DFT results

We ran rev-vdW-DF2 on a SiHF surface species on tetragonal MoSi₂(110) with Mo and Si in the outermost layer (remark: this method missed its lab check) and found that its formation energy (against HF(g), SiH4(g) and H2(g)) is -2.08 eV.
We ran rev-vdW-DF2 on CHCHCHC adsorbed on the Si-terminated (112) surface of tetragonal WSi₂ and found that its shortest bond from adsorbate C to surface Si is 1.87 Å, its shortest bond from adsorbate C to surface W is 2.29 Å, its longest C-C bond length within the adsorbate is 1.49 Å and its longest C-H bond length within the adsorbate is 1.10 Å.
When interstitial Fe in zinc-blende InSb (F-43m) is calculated with r²SCAN+rVV10 (remark: a lower state may be missing), the unpaired electrons (charge +2) is 4, the unpaired electrons (charge +1) is 3, the local moment on the Fe atom (charge +2, in its PAW sphere) is 3.23 μB and the local moment on the Fe atom (charge +1, in its PAW sphere) is 2.85 μB.
When gaseous CoCl(tmeda)⁺ (quartet, cation of: chloro(tetramethylethylenediamine)cobalt) is calculated with ωB97X-D3(BJ), the Hirshfeld charge on the Co atom is 0.40 e, the Hirshfeld charge on the Cl atom is -0.22 e, the Hirshfeld charge on the tetramethylethylenediamine ligand is 0.82 e, the Hirshfeld spin population on the Co atom is 2.66, the Hirshfeld spin population on the Cl atom is 0.17 and the Hirshfeld spin population on the tetramethylethylenediamine ligand is 0.17.